Computed values

| formula | space group | case | functional | remark | result |
|---|---|---|---|---|---|
| RuKO$_{4}$(001) slab | I4$_{1}$/a, no. 88 | 12.6 Å slab | r2SCAN | - | magnetization M 0.17 Bohr magnetons per atom |
| rhombohedral perovskite NbKO$_{3}$ | - | Ta$_\text{K}$ defect, sublattice concentration 1/7 | HSE06 | doubtful: the moment doesn't fit the electron count, so bands are partly filled on this k-mesh | calculated widest band gap in the vicinity of the Fermi level 2.150 eV; calculated electronic gap between occupied and empty levels 0.000 eV; total spin moment per cell 1.25 μ_B; highest spin moment of any atom 0.361 μ_B |